Simulation summary

Q: What does AM05 give for B2 AuZn (Pm-3m)?
A: The formation enthalpy is -0.23 eV/atom.
Experiment gives it a formation enthalpy of -46.1 kJ/mol (298 K).

Task: estimate the DFT-PBE result for monoclinic Nb4TaN5 (C2/m).
Answer: formation enthalpy -1.07 eV/atom